Computed values

We ran r2SCAN on Rh on Si's site in 3C-SiC (F-43m) (in its lowest form at each charge) (remark: the spin is unsure; not checked against measurements) and found that its lowest eigenvalue of the elastic dipole tensor in charge state -1, with the Fermi level at the VBM (positive for lattice expansion) is 4.9 eV, its intermediate principal value of the force dipole tensor (elastic dipole, positive for dilation of the crystal) in the -1 charge state, E_F at the valence band top is 10.3 eV and its P_1 in the -1 charge state for E_F = E_v (elastic dipole principal values ordered P_1 ≥ P_2 ≥ P_3, positive for dilatation of the crystal) is 10.3 eV.
We ran HSE06 on a scandium substitutional on gallium in monoclinic InGaZnO4 (#10) (ordered cation arrangement, most stable geometry at each charge q) (remark: not checked against measurements) and found that its lowest eigenvalue of the elastic dipole tensor in charge state 0 (positive for lattice expansion) is 5.2 eV, its middle principal value of the elastic dipole tensor P_ij at q = 0 (positive = expands the crystal) is 7.0 eV and its maximum eigenvalue of the elastic dipole tensor P_ij for q = 0 (positive = expansive) is 7.1 eV.
We ran DD-r2SCAN on the germanium-vacancy pair (Ge(Si)–V(Si)) in Si-I (at the global minimum of its migration energy profile) (remark: a rival form or path lies close; the same calculation in r2SCAN missed its lab check) and found that its lowest eigenvalue of the elastic dipole tensor in charge state 0 (positive for lattice expansion) is -18.2 eV, its middle principal value of the elastic dipole tensor P_ij at q = 0 (positive = expands the crystal) is -17.8 eV and its maximum eigenvalue of the elastic dipole tensor P_ij for q = 0 (positive = expansive) is 1.9 eV.
We ran r2SCAN on a magnesium substitutional on aluminum in wurtzite AlN (#186) (lowest-energy configuration for each charge state) (remark: not checked against measurements) and found that its lowest eigenvalue of the elastic dipole tensor in charge state -1, with the Fermi level at the VBM (positive for lattice expansion) is -0.6 eV, its intermediate principal value of the force dipole tensor (elastic dipole, positive for dilation of the crystal) in the -1 charge state, E_F at the valence band top is 10.6 eV and its P_1 in the -1 charge state for E_F = E_v (elastic dipole principal values ordered P_1 ≥ P_2 ≥ P_3, positive for dilatation of the crystal) is 10.6 eV.